Computed values

compound, symmetry, case, method, result
Rh2AlSi2, P-3m1, -, r²SCAN+rVV10, E_f -0.72 eV atom⁻¹
CdBeSe₂, #122, -, DFT-r2SCAN, theoretical density 5.218 g/cm3; average nearest-neighbor distance 2.353 Å; unit cell dimension a 5.735 Å; lattice parameter c 10.81 Å; average distance from the Cd site to its 4 nearest neighbors 2.650 Å
Se (selenium), #12, 4 GPa, rVV10, lowest optical phonon frequency at Γ (imaginary shown as negative) -106.9 cm-1
HfSe₃ (hafnium triselenide), #11, uniaxial strain ∥ [010]: -0.75%, r²SCAN+D3(BJ), distance from Hf to its farthest first-shell neighbor 2.874 Å; average transverse strain 0.185 %